formula; system; method; remark; quadrupole coupling C_Q of ¹⁷O [MHz]
a-InGaZnO₄ cooled at a rate of 3 × 10¹² K/s; O atom (bonded to 2 In and 1 Ga at 1.93 to 2.21 Å), defect-free, melt-quenched sample 2; HSE06 on r2SCAN geometries; "such values missed their lab check; a learned potential made the glass"; 4.93